{"formula": "Gd₂ZrN₃", "sg": "No. 164", "xc": "r²SCAN", "remark": "the magnetic order is undecided", "magnetic moment per atom [μB per atom]": 0.00}
{"formula": "Zr₂TcCo", "sg": "No. 225", "xc": "r²SCAN", "magnetic moment per atom [μB per atom]": 0.00}
{"formula": "Rh₇Al", "sg": "No. 225", "xc": "r²SCAN", "magnetic moment per atom [μB per atom]": 0.00}
{"formula": "Hf4ZrC5", "sg": "I4/m", "xc": "r²SCAN", "magnetic moment per atom [μB per atom]": 0.00}
{"formula": "PdGe", "sg": "P4/nmm", "xc": "r²SCAN", "magnetic moment per atom [μB per atom]": 0.00}
{"formula": "Ca₂NbO₄", "sg": "No. 55", "xc": "r²SCAN", "magnetic moment per atom [μB per atom]": 0.00}
{"formula": "La16GeSi23O72", "sg": "Cm", "xc": "r²SCAN", "magnetic moment per atom [μB per atom]": 0.00}
{"formula": "Er2CoGe6", "sg": "Cmce", "xc": "r2SCAN+rVV10", "remark": "4f moments left out", "magnetic moment per atom [μB per atom]": 0.00}